First-principles data

Ti$_3$TaC [C2/m] by r²SCAN => stiffness matrix element C$_{11}$ 254 GPa, stiffness matrix element C$_{12}$ 132 GPa, stiffness matrix element C$_{13}$ 98.0 GPa, stiffness matrix element C$_{22}$ 258 GPa, stiffness matrix element C$_{23}$ 134 GPa, stiffness matrix element C$_{33}$ 231 GPa
TiZnAl [Imma] by r²SCAN => stiffness matrix element C$_{11}$ 244 GPa, stiffness matrix element C$_{12}$ 65.3 GPa, stiffness matrix element C$_{13}$ 66.3 GPa, stiffness matrix element C$_{22}$ 239 GPa, stiffness matrix element C$_{23}$ 38.9 GPa, stiffness matrix element C$_{33}$ 247 GPa
Au$_2$TiTe$_3$ [C2/m] by r2SCAN+rVV10 => stiffness matrix element C$_{11}$ 105 GPa, stiffness matrix element C$_{12}$ 37.1 GPa, stiffness matrix element C$_{13}$ 25.4 GPa, stiffness matrix element C$_{22}$ 84.2 GPa, stiffness matrix element C$_{23}$ 41.3 GPa, stiffness matrix element C$_{33}$ 79.6 GPa
LuBi3O6 [R-3] by r²SCAN => stiffness matrix element C$_{11}$ 104 GPa, stiffness matrix element C$_{12}$ 26.6 GPa, stiffness matrix element C$_{13}$ 44.2 GPa, stiffness matrix element C$_{33}$ 107 GPa, stiffness matrix element C$_{44}$ 35.0 GPa, stiffness matrix element C$_{14}$ -0.4 GPa
Ba$_2$CuGe$_3$ [Fmmm] by r²SCAN => stiffness matrix element C$_{11}$ 119 GPa, stiffness matrix element C$_{12}$ 22.1 GPa, stiffness matrix element C$_{13}$ 26.9 GPa, stiffness matrix element C$_{22}$ 92.9 GPa, stiffness matrix element C$_{23}$ 21.1 GPa, stiffness matrix element C$_{33}$ 122 GPa
Sc$_3$Zr$_2$Ni$_2$ [C2/m] by r²SCAN => stiffness matrix element C$_{46}$ 5.1 GPa
Ca2Cu7Al3 [P2/m] by r²SCAN => stiffness matrix element C$_{44}$ 46.0 GPa, stiffness matrix element C$_{55}$ 41.8 GPa, stiffness matrix element C$_{66}$ 58.0 GPa, stiffness matrix element C$_{15}$ -2.6 GPa, stiffness matrix element C$_{25}$ 4.6 GPa, stiffness matrix element C$_{35}$ -4.2 GPa
CuAsTe$_3$ [Cmc2$_1$] by r2SCAN+rVV10 => stiffness matrix element C$_{44}$ 19.0 GPa, stiffness matrix element C$_{55}$ 3.5 GPa, stiffness matrix element C$_{66}$ 21.0 GPa